Simulation summary

At the B2GP-PLYP-D3(BJ)//ωB97X-D3(BJ) level, the gas-phase dissociative ionization e⁻ + GeBrI3 → GeI3⁺ + Br + 2 e⁻ (remark: not checked against measurements) shows a thermochemical threshold energy at 0 K of 10.45 eV.
At the r2SCAN+rVV10 level, the reaction toluidine → C7H8N* + H* (by N-H scission; toluidine = p-toluidine) on clean W(110) surface (slab cell with a surface area of 1.13 nm²) (remark: this method missed its lab check on barriers) shows an activation barrier (from the adsorbed state) of 0.89 eV and a transition-state energy (relative to the separated reactants) of -2.91 eV.
At the rev-vdW-DF2 on r2SCAN+rVV10 geometries level, the reaction La-O + H2O → La-OH + H-O of one molecule with one La-O bond in amorphous La2Si2O7 (at one 2.16 Å bond picked for a low transition state, with the attacked La bonded to 6 O, and the leaving O to 3 La at angles of 127° and 138° to the bond) (remark: not checked against measurements; a learned potential made the glass; other bonds change too; the search is unsure in glasses with a metal) shows an energy of the molecule beside the bond before it reacts (relative to the free gas and the empty glass) of -1.19 eV.
According to r2SCAN+rVV10, the reaction SiCl2(g) → SiCl2* (addition to dangling bonds; the Si atom bridges the two sites) at neighbouring atoms of two dimers in one row (bare Si and bare Si) on clean Si(001)-2×1 (2.36 nm² cell) (remark: a state with two lone dangling bonds may have a lower, spin-polarized form) has a length of the new Si-Si bond in the product (shorter of two) of 2.40 Å and a length of the new Si-Si bond in the product (longer of two) of 2.42 Å.
According to rev-vdW-DF2, cyclo[C(C(C)(CH))CHCHC(CH2)CHCH]* + O* → cyclo[C(C(C)2)CHCHC(CH2)CHCH]* + OH* on Ru(0001) (remark: not checked against measurements) has a reaction energy (each species adsorbed separately) of 0.62 eV.
At the r²SCAN level, tetragonal MoSi2 in I4/mmm, tetragonal (C11b, [100](010) shear, all other σ_ij = 0) shows a strain normal to the plane (at 1.4% shear strain) of 0.0 %, a strain normal to the plane (at 3.5% shear strain) of 0.1 %, a strain normal to the plane (at 7% shear strain) of 0.4 %, a strain normal to the plane (at 10.5% shear strain) of 1.0 % and a strain normal to the plane (at 14% shear strain) of 1.7 %.
According to harmonic transition-state theory on rev-vdW-DF2, the reaction CCCC* → CCC* + C* on Al/Ir-terminated IrAl(110) (remark: this method missed its lab check on barriers) has a log10 of the forward rate constant in s⁻¹ (200 °C) of -12.0, a log10 of the forward rate constant in s⁻¹ (300 °C) of -7.6, a log10 of the forward rate constant in s⁻¹ (400 °C) of -4.5 and a log10 of the backward rate constant in s⁻¹ (300 °C, per site at unit coverages) of -0.1.
According to ωB97M-V/SMD//B3LYP-D4, the intermediate in the aqueous cleavage of the Si-O bond of Si(OSiH3)2(CH3)-OSiH3 (a cluster model of a low-k organosilicate) by F⁻ (3 further explicit waters, etchant at 1 mol/L, associative path; at this point: adduct) has a Si-O Wiberg bond order (bond to the leaving group) of 0.48, an intrinsic atomic orbital charge on the central Si of 1.80 e, an intrinsic atomic orbital charge on the leaving O of -1.01 e and a Si-F Wiberg bond order (new bond) of 0.46.
At the r2SCAN+rVV10 level, the reaction O-H* + Si2H6 → O-SiH2(SiH3)* + H2 on amorphous Si2N2O substrate exposing 1.7 NH2, 3.4 OH and 3.4 NH sites per square nanometer (slab cell with a surface area of 1.18 nm²) (remark: this method missed its lab check on barriers; its edge-sharing tetrahedra may be unusually reactive; one patch of a glass that a learned potential made; the slab has a lower form) shows an activation barrier (from the adsorbed state) of 1.44 eV and a transition-state energy (relative to the separated reactants) of 0.97 eV.
According to HSE06 (relaxed in HSE06), interstitial O in amorphous Ga-Zn oxide (Ga:Zn = 1:1) (at a site where it rests at charge 0 as a peroxide ion, with O bonded to Ga at 1.88 Å, Zn at 1.99 Å, and O bonded to Zn at 1.98 Å, Zn at 1.98 Å) (remark: a learned potential made the glass; not checked against measurements, and a related check on crystals missed; one site in one model) has a transition level below conduction band (0/-1) of 0.65 eV, a transition level below conduction band (-1/-2) of 1.36 eV, a transition level above valence band (0/-2) of 1.59 eV, a transition level above valence band (0/-1) of 1.95 eV and a transition level above valence band (-1/-2) of 1.24 eV.
According to r2SCAN+rVV10, vanadium on Mo's site in free-standing monolayer MoS2 (2H) under 2% biaxial compression (remark: such values missed their lab check) has a transition level above valence band (+1/0) of -0.27 eV, a transition level below conduction band (+1/0) of 2.30 eV, a transition level relative to the vacuum level (+1/0) of -6.37 eV, a transition level above valence band (0/-1) of 0.55 eV, a transition level below conduction band (0/-1) of 1.47 eV and a transition level relative to the vacuum level (0/-1) of -5.55 eV.
According to HSE06 ΔSCF on r2SCAN+rVV10 geometries, an O atom (in C4H10O3P; bonded to P, and to Zr of the surface) of reacted BuPO3H2 (split into C4H10O3P (on Zr) and H (on O)) on OH-terminated m-ZrO2(-111) (4.5 bridging OH nm⁻²) (surface coverage 0.75 nm⁻²) (remark: its lab check passed, but had no case like this; other products may be lower) has a core-level O 1s binding energy (from the vacuum level of the adsorbate-free surface, calibrated to one measured line) of 535.97 eV and a core-level O 1s binding-energy shift (relative to the substrate's own line) of 1.34 eV.
At the PBEsol ΔSCF on HSE06 geometries level, an O atom (bonded to 3 Si at 1.75 to 1.82 Å; 2.1 Å from the defect's centre; 2.1 Å into the Si from the interface) at a regular Si-Si bond with added H (charge +1; 1.1 Å into the Si from the interface) in a stack of SiO2 on Si(001) (model 3) (remark: atoms' shifts narrowly missed their lab check; one small model of the interface; the named bond stays whole, and another breaks; includes this model's interface dipole) shows a core-level O 1s binding-energy shift (relative to the mean line inside the amorphous SiO2 without the defect) of 0.37 eV, an initial-state part of the O 1s shift (relative to the mean line inside the amorphous SiO2 without the defect) of 2.06 eV and a final-state (screening) part of the O 1s shift (relative to the mean line inside the amorphous SiO2 without the defect) of -1.69 eV.
At the rev-vdW-DF2 level, an adlayer of OH on Si-terminated PtSi(011) (axes b < a < c) (lateral cell area: 1.58 nm²) (remark: the surface itself rearranges; at best metastable in rev-vdW-DF2; may be far too high, as forms that rebuild the surface were set aside) shows a work function (12.7 per nm²) of 5.38 eV and a mean Bader charge per adsorbate (12.7 per nm²) of -0.77 e.
According to r2SCAN+rVV10, a surface Al atom (bonded to 3 O, and to O of the adsorbate; 0.3 Å above the adsorbate-free surface's top heavy atom) beside intact adsorbed HCOOH on clean α-Al2O3(0001) (surface coverage 0.73 nm⁻²) (remark: at best metastable, as a reacted form is lower) has a shortest bond length Al-O of 1.71 Å, a longest bond length Al-O of 1.72 Å and a bond length Al-O (to the adsorbate) of 1.90 Å.
According to PBEsol on r2SCAN+rVV10 geometries, a vacuum-separated Hf0.5Zr0.5O2 (100) slab containing 8 cation planes and constructed from the tetragonal structure (space group P42/nmc) (indexed with a = 3.6 Å, b = 3.6 Å, c = 5.2 Å, alternating Hf/Zr layers, coverage of 3 H2O per 37 Å² surface cell on each side) (remark: not checked against measurements) has an energy of the crystal that it was cut from relative to the bulk monoclinic (P21/c) phase of 106.7 meV per cation.